DFT results

- Ga migration along the Σ5 (210)[001] symmetric tilt grain boundary in fcc Cu: DFT-r2SCAN (remark: this method missed its lab check) activation energy for migration of the Ga–vacancy pair on Cu sites along [001] 0.51 eV, activation energy for migration of the Ga–vacancy pair on Cu sites along [1-20] 0.53 eV, E_m^[001] (Ga interstitial/interstitialcy) 0.66 eV